Simulation summary

Calculations on Br6Cs2KMo in Fm-3m with r2SCAN+D3(BJ)-ATM yield a ΔE_f of -1.73 eV/atom.